{"compound": "tetragonal Mg6RhAg", "space_group": "No. 139", "system": "(100) slab, 6.8 Å thick film", "method": "HSE", "calculated energy gap [eV]": 0.00}
{"compound": "hexagonal NbVNi6", "space_group": "No. 187", "method": "HSEsol", "calculated energy gap [eV]": 0.00}
{"compound": "monoclinic Ba4PdAu", "space_group": "No. 15", "system": "(001) slab, 6.4 Å thick film", "method": "HSE", "calculated energy gap [eV]": 0.00}
{"compound": "Co2PtNi2", "space_group": "I4/mmm", "system": "(110) surface, 7.3 Å film", "method": "HSE", "calculated energy gap [eV]": 0.00}
{"compound": "tetragonal Al3B2As5", "space_group": "No. 119", "system": "(100) slab, 7.4 Å thick film", "method": "HISS", "calculated energy gap [eV]": 1.22}
{"compound": "trigonal ordered Cs0.5Li2.5Bi", "space_group": "No. 156", "method": "B1WC", "calculated energy gap [eV]": 0.53}
{"compound": "Ta3Mo3CN5", "space_group": "P2", "method": "HSE", "calculated energy gap [eV]": 0.00}
{"compound": "cubic TiVRhGa", "space_group": "No. 216", "method": "HISS", "calculated energy gap [eV]": 1.11}